First-principles data

Compound  Symmetry  System  Method  Remark  Result  experiment
FeNiAs  P-62m  spins up-up-down  r²SCAN  -  magnetic moment per atom 0.32 μB/atom  -
LaPtSbO6  P-31c, No. 163  -  BEEF-vdW  -  cell volume per atom 14.4 Å³ per atom  -
Cs2NiBr5  P4/mmm, No. 123  -  r²SCAN  -  shear modulus (VRH average) 7.42 GPa; Young's modulus (Voigt–Reuss–Hill average) 18.40 GPa; maximum spin magnetic moment on a single atom 0.818 μ_B; polycrystalline Poisson's ratio ν (Hill average) 0.240; longitudinal wave velocity of the polycrystalline aggregate 2.321 km s⁻¹; vt (polycrystal) 1.358 km s⁻¹  -
Hf2NbB4  Immm  -  TPSS  -  589 nm reflectivity 52.42 %; refractive index at 589 nm 3.374; extinction coefficient k at 589 nm 3.038; refractive index at 193 nm 2.115; extinction coefficient k at 193 nm 2.040  -
zinc indium selenide (ZnIn2Se4)  R3m, No. 160  -  HSE06+D3(BJ)  -  calculated bandgap energy 0.73 eV  ZnIn2Se4 (defect chalcopyrite, I-4): band gap = 1.82 eV (298 K)
V2Nb2O7  C2/m, No. 12  -  GGA-PBEsol  doubtful  cell volume per atom 12.6 Å³ per atom  -
Ta2HfGe3C6  P3m1, No. 156  -  WC  -  density of electronic states g(E) within roughly 0.4 eV on either side of the Fermi level 0.302 states/eV per atom  -
ordered Mg0.2Zn0.8Se0.4Te0.6  R3m, No. 160  -  MACE-MPA-0 (machine-learned potential)  -  cell volume per atom 28.3 Å³ per atom  -
Li2USe3  C2/m, No. 12  -  SevenNet-0 (machine-learned potential)  without LO-TO splitting  highest-frequency Γ mode without LO–TO splitting 219 1/cm  -
LuPd3B  Pm-3m  -  EV93  -  density of electronic states g(E) within roughly 0.2 eV on either side of the Fermi level 0.565 states/eV per atom  -
Co3Ni  P-6m2  +0.5% biaxial strain in the (0001) plane  r²SCAN-L  -  calculated bandgap energy 0.00 eV  -
YMn2Sn2  I4/mmm, No. 139  -  SCAN  not the ground state  magnetic moment per atom 1.57 μB/atom  -
MnFe5Al4  P4/mmm, No. 123  -  TASK  -  density of electronic states g(E) within roughly 0.2 eV on either side of the Fermi level 0.914 states/eV per atom; DOS spin polarization near EF -60.85 %; maximum spin magnetic moment on a single atom 2.945 μ_B  -
Sc2PbSb  Cmcm, No. 63  -  MACE-MPA-0 (machine-learned potential)  without LO-TO splitting  highest-frequency Γ mode without LO–TO splitting 211 1/cm  -
Ru2VO6  Cmmm  -  r²SCAN  -  crystal density 6.348 g cm⁻³; mean nearest-neighbour distance 1.895 angstrom; unit-cell edge length a 6.551 angstrom; lattice parameter b 6.588 angstrom; lattice constant c 8.464 angstrom  -
ZrTaNi2Si4  P4mm, No. 99  -  PBEsol+DMFT  -  long-time d-shell moment in the paramagnet (maximum over sites) 0.131 μ_B; largest instantaneous d-shell moment m_inst 0.988 μ_B; quasiparticle mass enhancement 1.193  -
Ba2BiTaO6  C2/m, No. 12  -  GGA-PBEsol  -  lowest optical phonon frequency at Γ (imaginary shown as negative) 63.05 1/cm; ε∞ (isotropic average) 5.699; orientationally averaged refractive index in the long-wavelength limit 2.387  -
Ir3GaC  Pm-3m, No. 221  -  GGA-PBEsol  -  bulk elastic modulus 283 GPa  -
NiPbCl6  R-3, No. 148  -  revPBE0  -  calculated bandgap energy 1.90 eV  -
ordered In0.625Ga0.375Sb  C2/m, No. 12  -  HSE  -  calculated bandgap energy 0.00 eV  -
lead(II) oxide (PbO)  Fm-3m, No. 225  -  GGA-PBEsol  -  longitudinal wave velocity of the polycrystalline aggregate 3.719 km s⁻¹; vt (polycrystal) 1.904 km s⁻¹; θD^el 245.2 K  -
CeZnIn  P63/mmc, No. 194  -  r²SCAN  -  density of electronic states g(E) within roughly 0.2 eV on either side of the Fermi level 1.248 states/eV per atom; DOS spin polarization near EF 54.85 %; maximum spin magnetic moment on a single atom 1.105 μ_B  -
Ti2FePtNi4Pd4  P1, No. 1  -  GGA-PBEsol  -  E_f -0.41 eV/atom  -
Ca3Mn2FeO9  P3m1  on the lattice of Sr3Mn2FeO9  GGA-PBEsol  -  magnetic moment per atom 0.27 μB/atom  -